Crystal	Symmetry	Case	Theory	Remark	Result
Al₂Zn₂Pd₃	#166	-	MACE-MPA-0 (machine-learned potential)	-	elastic stiffness coefficient c44 24.18 GPa; Poisson's ratio (Hill) 0.355; polycrystalline longitudinal sound velocity 4.492 km/s; shear sound speed (polycrystalline) 2.132 km/s; Debye temperature ΘD from the average sound velocity 285.0 K
Zn₃Y	#62	-	BEEF-vdW	-	DOS within ~0.4 eV of EF 0.490 states/eV per atom
MgCr3VS8	R3m	Ti substituting for Cr, 1 in 6	TM	-	net μ_spin per cell 16 Bohr magnetons; maximum local spin moment 2.816 Bohr magnetons
Ca2Pd	P31m	Ag substituting for Pd (site 2 of 2), 1 in 9	r²SCAN-L	doubtful: it includes the strain energy of another functional's geometry	substitution energy E_sub 0.9 eV
LaY3Sc4Pt8	I4/mmm	-	r²SCAN	-	heat of formation -1.3 eV/atom
wolframite-type TaScO₄	-	niobium substitutional on scandium, substitution level 1/4	HLE17	-	net μ_spin per cell 1.996 Bohr magnetons; maximum local spin moment 1.433 Bohr magnetons
AlIn₃P₂As₂	#5	neutral arsenic vacancy, 32-atom host supercell	HSE06	-	calculated widest gap in the density of states around EF 0.746 eV; calculated HOMO-LUMO gap 0.000 eV
Ge-III	-	-	PBEsol	-	calculated widest gap in the density of states around EF 0.410 eV; calculated HOMO-LUMO gap 0.410 eV
Al₅P₄Sb (010) surface	#8	7.9 Å slab	HSE12s	doubtful: it includes the strain energy of another functional's geometry	E_surf 0.9 J/m²
Sn₂TiS₄Te₂	#8	-	r²SCAN+D3(BJ)	doubtful: the cell and its end members may not have kept one structure	ΔH_mix relative to Ti₃S₄Te₂ (C2/m) and Sn₃S₄Te₂ (C2/m) 36.50 meV per atom
Hf2Nb2Zn	I4/mmm	(101) surface, 9.8 Å film	vdW-DF-C09	doubtful: it includes the strain energy of another functional's geometry	E_surf 2.7 J/m²
LiRhGa2	Fm-3m	Pd substituting for Rh, 1 in 8	HSE06	-	substitution energy E_sub 0.1 eV
Zn₅Au₂Ir	#12	neutral gold vacancy, 32-atom host supercell, chemical potentials taken from the elemental phases	HSE06	doubtful: it includes the strain energy of another functional's geometry	energy of formation 0.4 eV
Zn₂Rh₅Ti	#139	-	SOGGA	-	DOS within ~0.4 eV of EF 0.679 states/eV per atom
Co3PtPd2	C2/m	(100) surface, 21.9 Å film	HSE06	-	magnetization M 1.2 μ_B/atom
Cu₂AgRu (112̄0) surface	#156	6.6 Å slab	BEEF-vdW	-	magnetization M 0.0 μ_B/atom
vacancy-ordered double perovskite RuK₂Br₆	-	neutral ruthenium antisite on the bromine site, 36-atom host supercell	r²SCAN	doubtful: the cell, or its vacuum, may be too small for this result	spin polarization around the Fermi energy -45.16 %; net μ_spin per cell 4.115 Bohr magnetons
scheelite-type HfGeO₄	-	ruthenium substitutional on hafnium, substitution level 1/4	HSE06	doubtful	calculated widest gap in the density of states around EF 2.223 eV
TiSi₂	#153	bismuth substitutional on titanium, substitution level 1/9	r²SCAN	-	substitution energy E_sub 5.5 eV
BaZnIn3	I4mm	(100) surface, 7.1 Å film	PET-OMat-S (machine-learned potential)	-	E_surf 0.5 J/m²
half-Heusler NiZrGe	-	phosphorus substitutional on germanium, substitution level 1/8	PET-MAD-S 1.6 (machine-learned potential)	-	substitution energy E_sub -0.5 eV
Al₄CoIr₂	#166	-	PBEsol	without LO-TO splitting	highest Γ-point phonon frequency 368 cm^-1
Sn₃Sb₂As (100) surface	#139	8.5 Å slab	PBEsol	-	E_surf 0.4 J/m²
Zn₂Ca₂Sr	#139	-	MACE-MPA-0 (machine-learned potential)	-	elastic stiffness coefficient c44 10.36 GPa; Poisson's ratio (Hill) 0.324
RhNb₄Ti₄	#139	tantalum substitutional on niobium, substitution level 1/12	r²SCAN	-	lattice constant a 9.727 Å; c-axis length 3.203 Å; average bond length at the dopant site (8 nearest neighbors) 2.804 Å; relative change in volume per atom 0.028 %
TlPdYb	#157	zinc substitutional on thallium, substitution level 1/9	HSE06	doubtful	DOS within ~0.4 eV of EF 0.401 states/eV per atom
Sc3Pd2AlGa3	P-6	-	SevenNet-0 (machine-learned potential)	-	arithmetic mean of the Voigt and Reuss shear moduli 14.54 GPa; polycrystalline Young's modulus (Hill) 41.23 GPa; elastic stiffness coefficient c11 124.7 GPa; elastic stiffness coefficient c12 85.63 GPa; elastic stiffness coefficient c13 87.11 GPa; elastic stiffness coefficient c33 79.39 GPa
Co₂B	#140	fluorine substitutional on boron, substitution level 1/8	PBEsol+DMFT	-	maximum PM-phase persistent d-shell moment 0.731 Bohr magnetons; max. instantaneous d moment 1.589 Bohr magnetons
La5As4Bi	I4/mmm	-	PET-OMat-S (machine-learned potential)	-	elastic stiffness coefficient c44 21.89 GPa; Poisson's ratio (Hill) 0.270; polycrystalline longitudinal sound velocity 4.019 km/s; shear sound speed (polycrystalline) 2.257 km/s; Debye temperature ΘD from the average sound velocity 237.6 K
Zn₄HgS₄Se	#44	-	PBEsol+D3(BJ)	doubtful: it includes the strain energy of another functional's geometry	heat of formation -0.7 eV/atom
AlPtCa	#62	-	WC	-	calculated band-gap energy 0.0 eV
Mg5Zn3O8	P2/m	Ga substituting for Mg (site 3 of 3), 1 in 10	PBEsol	-	substitution energy E_sub 3.9 eV